crystal	space group	system	functional	remark	result
Ga₂Mn₂Si	-	(0001) slab, thickness ≈ 10 Å, indices referred to the ordered cell, Pb substituted for the outermost Ga	HSE06	-	near-Fermi-level density of states (DOS, window half-width ≈ 0.2 eV) 0.330 states/eV per atom; spin polarization near the Fermi level -32.51 %; max. atomic spin moment ms 3.637 Bohr magnetons
NiHf₂	I4/mcm	-	TM	-	near-Fermi-level density of states (DOS, window half-width ≈ 0.2 eV) 0.998 states/eV per atom
NiGe₄	P4/nbm	(101) surface, d_slab = 5.7 Å	r2SCAN	-	near-Fermi-level density of states (DOS, window half-width ≈ 0.2 eV) 0.409 states/eV per atom
IrSr₂	-	(110) slab, approx. thickness 8 Å, Co instead of the outermost Ir	rev-vdW-DF2	-	near-Fermi-level density of states (DOS, window half-width ≈ 0.2 eV) 1.245 states/eV per atom; spin polarization near the Fermi level -50.97 %; max. atomic spin moment ms 1.287 Bohr magnetons
Bi₂AuSb	R-3m	(10-10) surface, d_slab = 5.0 Å	LDA	-	near-Fermi-level density of states (DOS, window half-width ≈ 0.2 eV) 0.305 states/eV per atom
Y₂TeS	P6₃/mmc	(11-20) surface, d_slab = 10.0 Å	HSE06	-	near-Fermi-level density of states (DOS, window half-width ≈ 0.2 eV) 0.489 states/eV per atom
CrW	-	(001) slab, ~13 Å slab cut parallel to the {110} planes of the cubic parent structure	r2SCAN	-	near-Fermi-level density of states (DOS, window half-width ≈ 0.2 eV) 0.729 states/eV per atom
GaRh₂V	P4/mmm	(110) surface, d_slab = 5.9 Å	PBEsol	-	near-Fermi-level density of states (DOS, window half-width ≈ 0.2 eV) 0.866 states/eV per atom
Al₅PtRh₄	P4/mmm	(110) surface, d_slab = 8.3 Å	HISS	-	near-Fermi-level density of states (DOS, window half-width ≈ 0.2 eV) 0.259 states/eV per atom
InPd₇	I4/mmm	(100) surface, d_slab = 7.8 Å	SG4	-	near-Fermi-level density of states (DOS, window half-width ≈ 0.2 eV) 1.346 states/eV per atom
Ni₄Pt₃Fe	Immm	(010) surface, d_slab = 3.7 Å	PBEsol	-	near-Fermi-level density of states (DOS, window half-width ≈ 0.2 eV) 1.502 states/eV per atom; spin polarization near the Fermi level -58.38 %; max. atomic spin moment ms 3.162 Bohr magnetons
W₂VTa₃	P4/mmm	-	SOGGA	-	near-Fermi-level density of states (DOS, window half-width ≈ 0.2 eV) 1.043 states/eV per atom
Al₄CuPdCa₂	Amm2	-	PBEsol	-	near-Fermi-level density of states (DOS, window half-width ≈ 0.2 eV) 0.405 states/eV per atom; Voigt–Reuss–Hill shear modulus 41.88 GPa; Young's modulus (Voigt–Reuss–Hill average) 103.0 GPa; Hill-averaged Poisson ratio 0.230; polycrystalline longitudinal elastic wave velocity vl 5.515 km s⁻¹; polycrystalline shear wave velocity 3.268 km s⁻¹
Au₃Pt	-	(11-20) slab, thickness ≈ 7 Å, indexed as {110} in the underlying cubic cell, Pd substituted for the outermost Au	HSE06	-	near-Fermi-level density of states (DOS, window half-width ≈ 0.2 eV) 0.532 states/eV per atom
Al₃Cu₃Ag	R3m	-	mBEEF	-	near-Fermi-level density of states (DOS, window half-width ≈ 0.2 eV) 0.288 states/eV per atom
SnRhLa	P-62m	(10-10) surface, d_slab = 19.3 Å	PBEsol	-	near-Fermi-level density of states (DOS, window half-width ≈ 0.2 eV) 0.720 states/eV per atom
PdCuAl2	Fm-3m	(110) surface, 6.4 Å film	r2SCAN	doubtful	near-Fermi-level density of states (DOS, window half-width ≈ 0.2 eV) 0.354 states/eV per atom
Rh₂SrB₂	Fddd	(010) surface, d_slab = 9.3 Å	HSE06	-	near-Fermi-level density of states (DOS, window half-width ≈ 0.2 eV) 0.336 states/eV per atom
WRu2Si	-	(110) film, about 8 Å thick (on the ordered crystal's own axes), with Fe for the outermost Ru	optPBE-vdW	-	near-Fermi-level density of states (DOS, window half-width ≈ 0.2 eV) 0.905 states/eV per atom; spin polarization near the Fermi level -35.96 %; max. atomic spin moment ms 1.496 Bohr magnetons
Cu₂CeSi₂	I4/mmm	(100) surface, d_slab = 6.0 Å	LDA	-	near-Fermi-level density of states (DOS, window half-width ≈ 0.2 eV) 2.762 states/eV per atom
Pt5Ge	C2/m	(110) surface, 13.4 Å film	r2SCAN	-	near-Fermi-level density of states (DOS, window half-width ≈ 0.2 eV) 0.807 states/eV per atom
Cu₃Ag₂	I4/mmm	(001) surface, d_slab = 8.7 Å	r2SCAN+SOC	-	near-Fermi-level density of states (DOS, window half-width ≈ 0.2 eV) 0.289 states/eV per atom
MoWTa₃	C2/m	(100) surface, d_slab = 13.1 Å	r2SCAN+SOC	-	near-Fermi-level density of states (DOS, window half-width ≈ 0.2 eV) 0.930 states/eV per atom
LaAuAgGe2	I-4m2	(100) surface, 8.7 Å film	r2SCAN+SOC	-	near-Fermi-level density of states (DOS, window half-width ≈ 0.2 eV) 0.463 states/eV per atom
Zr₃S	Cmcm	(010) surface, d_slab = 10.0 Å	r2SCAN+SOC	-	near-Fermi-level density of states (DOS, window half-width ≈ 0.2 eV) 0.954 states/eV per atom
PdNb₈	-	(001) slab, thickness ≈ 14 Å, indexed as {110} in the underlying cubic cell, Ta substituted for the outermost Nb	HSE06	-	near-Fermi-level density of states (DOS, window half-width ≈ 0.2 eV) 0.803 states/eV per atom
AlZnPdTi	F-43m	(110) surface, d_slab = 4.4 Å	r2SCAN	-	near-Fermi-level density of states (DOS, window half-width ≈ 0.2 eV) 1.002 states/eV per atom
Rh₄Mo	I4/m	-	PBEsol	-	near-Fermi-level density of states (DOS, window half-width ≈ 0.2 eV) 1.157 states/eV per atom; Voigt–Reuss–Hill shear modulus 157.1 GPa; Young's modulus (Voigt–Reuss–Hill average) 400.8 GPa; stiffness matrix element C11 483.4 GPa; stiffness matrix element C12 178.3 GPa; stiffness matrix element C13 227.5 GPa
Hf2In5	-	(100) film, about 10 Å thick	LDA	-	near-Fermi-level density of states (DOS, window half-width ≈ 0.2 eV) 0.762 states/eV per atom
RhIr₄	I4/m	-	r2SCAN	-	near-Fermi-level density of states (DOS, window half-width ≈ 0.2 eV) 0.960 states/eV per atom
Ag₃Pt	C2/m	(010) surface, d_slab = 8.5 Å	HSE06	doubtful	near-Fermi-level density of states (DOS, window half-width ≈ 0.2 eV) 0.178 states/eV per atom
TaTi₂Ge₂	P4/mbm	(100) surface, d_slab = 10.2 Å	r2SCAN	-	near-Fermi-level density of states (DOS, window half-width ≈ 0.2 eV) 0.777 states/eV per atom